First-principles data

- Cs2BaI4 in C2/m, (010) surface, 10.2 Å film: SG4 calculated E_gap 3.55 eV
- InPSZn (11-20) in R3m, No. 160, film thickness 16.0 Å: hybrid DFT (HSE06) calculated E_gap 2.14 eV
- BaGe2Mg2Zn2 (11-20) in R-3m, No. 166, film thickness 8.9 Å: HISS calculated E_gap 0.00 eV
- scheelite-type GdO4V (001), film thickness 5.6 Å: BEEF-vdW calculated E_gap 2.97 eV